r2SCAN molecular dynamics predicts that the recoil ejection of NH from the surface of rearranged form of amorphous Si3N4 with NH2 and NH (kick along the outward normal to the group NH as a whole, which has 2 N-Si bonds to the surface and whose N lies 2.12 Å below the highest atom, 1.16 nm² cell at 0 K, one trajectory after a recoil of 10.53 eV) (remark: a learned potential made the glass) has a kinetic energy of the NH along the normal (at 4.76 fs) of 8.75 eV, a kinetic energy of the NH along the normal (at 10.19 fs) of 5.80 eV, a kinetic energy of the NH along the normal (at 16.77 fs) of 3.60 eV, a kinetic energy of the NH along the normal (at 24.98 fs) of 2.38 eV, a kinetic energy of the NH along the normal (at 33.95 fs) of 1.78 eV and a kinetic energy of the NH along the normal (at 44.98 fs) of 1.32 eV.